formula, symmetry, method, shear sound speed (polycrystalline) [km s⁻¹], θD from elastic constants [K]
Na5LiTePo2, Imm2, PET-MAD-S 1.6 (machine-learned potential), 1.638, 170.8
Ca2Al3InO8, "Pm, #6", GGA-PBEsol, 4.124, 611.6
Cs2AlGaF8, "I4/mmm, #139", GGA-PBEsol, 2.576, 341.7
InGaBAlSb4, "Pm, #6", GGA-PBEsol, 2.345, 258.4
ordered ZnS0.8Te0.2, "Imm2, #44", r²SCAN, 2.696, 323.9
Cd3Zn2Se2S2Te, "Imm2, #44", Stillinger-Weber (force field), 2.449, 275.9
MgCdSi2Sb3As, "P1, #1", Hartree-Fock, 2.826, 301.1
Sn2GeSi, Fmm2, GGA-PBEsol, 2.164, 233.8